First-principles data

a free-standing (011) film of 8 cation layers cut from polar orthorhombic (Pca21) HfO2, polar axis c, with 4 H2O taken up on each face and 1 × (H⁺ taken off on the positive face and H⁺ added on the negative face) per 37 Å² cell by LDA on r2SCAN+rVV10 geometries (remark: not checked against measurements; some molecules are loosely bound and turn easily; sensitive to the arrangement of H) → E$_{vac}$(P+ face) − E$_{vac}$(P− face) 1.43 eV
gaseous Ti(CH3CH(CH3)O)I3 by ωB97X-D3(BJ) → dipole moment 4.00 D
individual In atom on an uncovered TiN(100) substrate by r2SCAN+rVV10 (remark: this method missed its lab check on metal adatoms; the program warned about an electronic state) → adatom binding energy relative to the free atom (negative = bound) -1.929 eV
C$_2$F$_4$ on α-cristobalite SiO$_2$(101) with 4.9 single silanols per nm², not dissociated, surface concentration 0.61E14 cm-2 by r2SCAN+rVV10 (remark: at best metastable, as a reacted form is lower in r2SCAN+rVV10) → total Bader charge summed over the adsorbate atoms, net of nuclear charge -0.02 e, vacuum level shift upon adsorption -0.08 eV
CH$_3$C(O)$_2$CHC(CH$_3$)O/Rh(211) adsorption system by rev-vdW-DF2 → shortest adsorbate-to-substrate C–Rh bond distance 2.12 Å, shortest adsorbate-to-substrate O–Rh bond distance 2.05 Å, longest carbon-carbon bond length in the adsorbate 1.54 Å, longest C–O bond in the adsorbed species 1.43 Å
surface reaction Al(CH$_3$CH(CH$_2$)CH$_3$)_ads → Al_ads + CH$_3$CH(CH$_2$)CH$_3$_ads on Al/Ni-terminated NiAl(110) by harmonic transition-state theory on RPBE//rev-vdW-DF2 (remark: the saddle has no imaginary mode on a rigid slab) → log10(k$_f$/s⁻¹) at 200 °C -7.5, log10(k$_f$/s⁻¹) at 300 °C -4.1, log10(k$_f$/s⁻¹) at 400 °C -1.7, log10(k$_{rev}$/s⁻¹) at 300 °C, per site at unit coverages 10.2
the gas-phase ligand exchange SiCl(CH3)3 + AlCl3 → SiCl2(CH3)2 + Al(CH3)Cl2 by CCSD(T)//ωB97X-D3(BJ) (remark: not checked against measurements) → activation enthalpy at 298 K relative to the separated reactants on the singlet surface 142.0 kJ mol⁻¹
surface reaction CH$_3$CH(CH$_3$)CH$_2$CH(CH$_3$)CH$_3$_ads → CH$_3$CH(CH$_3$)CH$_2$C(CH$_3$)CH$_3$_ads + H_ads on single-crystal Ru(0001) by RPBE//rev-vdW-DF2 (remark: not checked against measurements) → Δ$_r$E for separately adsorbed species 0.68 eV
substitutional vanadium at the Mo site with an adjacent H adatom in free-standing monolayer 2H-MoSe$_2$ by r2SCAN+rVV10 (remark: the same atoms are lower as another defect; a lower bound, as the guest's own compounds aren't counted; not checked against measurements) → neutral defect formation energy under Mo-rich conditions (V referenced to bcc V, H to H$_2$ gas) 0.66 eV, neutral defect formation energy under Se-rich conditions (V referenced to bcc V, H to H$_2$ gas) -1.39 eV
hydrogenated amorphous silicon carbonitride (SiCN:H) with 39% H (modelled as Si36N22C28H54), reaction Si-H + HBr → Si-Br + H2 of one molecule with one Si-H bond, lowest found in a search over such bonds by rev-vdW-DF2 on r2SCAN+rVV10 geometries (remark: barely checked against measurements; the glass is a bond-switching model; probably about 0.2 eV too low, to judge by coupled cluster on molecules) → E(TS) − E(free molecule) − E(empty glass) 0.32 eV
amorphous Ga-Zn oxide (Ga:Zn = 2:1), O atom (bonded to 1 Ga and 2 Zn at 1.84 to 2.01 Å), defect-free, quenched sample 2 by r²SCAN (remark: such values missed their lab check; a learned potential made the glass) → ¹⁷O C_Q 4.65 MHz, asymmetry parameter of the nuclear quadrupole interaction 0.63
SiICH$_3$ on the Si-terminated (111) surface of C54-phase TiSi$_2$ by r2SCAN+rVV10//rev-vdW-DF2 (remark: the same calculation in rev-vdW-DF2 missed its lab check) → E$_{form}$ using CH$_4$, SiH$_4$, HI and H$_2$ gases as references -1.17 eV
MoO$_2$Cl$_2$* + Si* → MoO$_2$Cl* + SiCl* on Si-terminated Mo$_5$Si$_3$(110) by RPBE//rev-vdW-DF2 (remark: a lower minimum lies just before the saddle) → reaction barrier referenced to the separately adsorbed reactants 0.12 eV
rutile SnO$_2$ (P4$_2$/mnm, tetragonal), nitrogen on the oxygen site ($\mathrm{N_{O}}$), q = -1, defect density 1×10²⁰ cm⁻³, without phonon-carrier scattering, orientational average by HSE06 (partly with r2SCAN force constants) + T-matrix and Boltzmann transport (remark: the same calculation in r2SCAN missed its lab check on dopants that give free carriers; the defect's scattering is probably a little low) → lattice thermal conductivity reduction at 300 K 5.3 %, defect contribution to the thermal resistivity at 300 K 1.2 m K/kW
2H-WS$_2$ (P63/mmc) substitutionally doped with chlorine to 3.7×10²⁰ cm⁻³ (1% of the sulfur sites), non-SOC calculation, bulk layered phase, ordered array of charge-neutral dopants, undoped lattice constants from r2SCAN+rVV10 by r2SCAN on r2SCAN+rVV10 geometries (remark: not checked against measurements; its carriers are neither clearly free nor bound) → ΔE$_{VBM}$ (doped minus undoped, host cores aligned) -0.016 eV, spectral weight retained by the valence band edge 99 %, atom-projected weight of Cl at the valence band edge E$_V$ 0.1 %
gas-phase reaction NbCl5 + NH3 → NbCl4(NH2) + HCl by transition-state theory on PBE0-D3(BJ) (remark: not checked against measurements; the barrier from the reactants' complex may be much higher) → base-10 logarithm of the per-molecule reaction rate in s⁻¹ at 200 °C and p(co-reactant) = 100 Pa -0.5, base-10 logarithm of the per-molecule reaction rate in s⁻¹ at 300 °C and p(co-reactant) = 100 Pa 0.1, base-10 logarithm of the per-molecule reaction rate in s⁻¹ at 400 °C and p(co-reactant) = 100 Pa 0.5